DFT results

PBEsol on HSE06 geometries run on ordered Hf0.5Zr0.5O2 (No. 7), W_Hf–Y_Hf pair, polar orthorhombic phase, Hf/Zr in alternating (001) planes, q = -1, S = 1, approx. C1 symmetry finished: spin population summed over all Hf atoms = 0.04 electrons, spin population summed over all O atoms = 0.47 electrons, spin population summed over all W atoms = 1.38 electrons, spin population summed over all Y atoms = 0.00 electrons, spin population summed over all Zr atoms = 0.11 electrons
PBEsol on HSE06 geometries run on MgO (Fm-3m), Hf on Mg's site, charge 0, spin 1, about C2h symmetry (remark: another electronic state than HSE06's; not a gapped ground state in this method) finished: spin population summed over all Hf atoms = 0.85 electrons, spin population summed over all Mg atoms = 0.48 electrons, spin population summed over all O atoms = 0.68 electrons
PBEsol on HSE06 geometries run on hexagonal La2O3 (P-3m1), Hf on La's site next to N on O's site, charge +1, spin 1/2, on the O site with 6 La at a mean 2.73 Å, about C1 symmetry (remark: this charge is never the stable one) finished: spin population summed over all Hf atoms = -0.01 electrons, spin population summed over all La atoms = 0.06 electrons, spin population summed over all N atoms = 0.77 electrons, spin population summed over all O atoms = 0.18 electrons
HSE06 hybrid DFT run on polar orthorhombic HfO2 (No. 29), W_Hf, spin-1 center in the -2 charge state, symmetry close to C1 (remark: this charge is never the stable one; the electron may be partly the host's own) finished: spin population summed over all Hf atoms = 0.04 electrons, spin population summed over all O atoms = 0.40 electrons, spin population summed over all W atoms = 1.57 electrons